Computed values

MoSeTe in No. 44 was studied in r2SCAN+rVV10, where its E_f equals -0.52 eV/atom.

AlGaSb2O8 in No. 8 was studied in PBEsol, where its E_f equals -1.85 eV/atom.

Au12In3Sb in Fmm2 was studied in HSE06 (remark: doubtful: it includes the strain energy of another functional's geometry), where its E_f equals -0.10 eV/atom.

beta-Mn-type Mo3Al2C was studied in LDA (remark: doubtful: it includes the strain energy of another functional's geometry), where its E_f equals -0.21 eV/atom.

Within PET-MAD-S 1.6 (machine-learned potential), Y4BiTe3 in No. 65 is found to have an E_f of -1.44 eV/atom.

ScTiPd2 in P4/mmm was studied in PET-OMat-S (machine-learned potential), where its E_f equals -0.67 eV/atom.

Within LDA, HfZn3Al3 in R-3m (remark: doubtful: it includes the strain energy of another functional's geometry) is found to have an E_f of -0.13 eV/atom.

Ga5AlN5P in No. 8 was studied in HSE06, where its E_f equals -0.54 eV/atom.

Within LDA, Fe7PtNi6 in No. 123 is found to have an E_f of -0.01 eV/atom.

Within LDA, HfZr3N4 in P4/mmm (remark: doubtful: it includes the strain energy of another functional's geometry) is found to have an E_f of -2.18 eV/atom.

Within r2SCAN, TaNb3Se3S3 in Pm is found to have an E_f of -1.10 eV/atom.

Within r2SCAN, Pb2SnS2Se in No. 164 is found to have an E_f of -0.59 eV/atom.